Computed values

PET-MAD-S 1.6 (machine-learned potential) gives Pt2GeBi (Pbcm) a bulk modulus of 119 GPa.
PET-MAD-S 1.6 (machine-learned potential) predicts that Ba6ZnIn3Ge4 (C2) has a bulk modulus of 34 GPa.
PET-OMat-S (machine-learned potential) predicts that Sr3Zn2Sn2 (Immm) has a bulk modulus of 33 GPa.
PET-OMat-S (machine-learned potential) gives MnPd4 (I4/m) (remark: not the ground state) a bulk modulus of 124 GPa.